First-principles data

compound  case  method  remark  energy required to remove the Br atom to a free neutral atom at fixed defect charge 0 [eV]  binding energy relative to an isolated Br atom with the Fermi level at the Si valence band maximum (positive = bound) [eV]  binding energy Eb with respect to a free Br atom (EF at Si mid-gap, Eb > 0 if bound) [eV]  Br detachment energy to a free atom (electron chemical potential at the Si conduction band bottom, positive if bound) [eV]
a Si dangling bond (backed by two O and one Si) with added Br near the interface of SiO2 on Si(110)  1.4 Å into the amorphous SiO2 from interface 1  r2SCAN  one site in one model; the site was built around H, so may be tight; a lower structure may be missing; not checked against measurements  3.34  3.05  3.34  3.34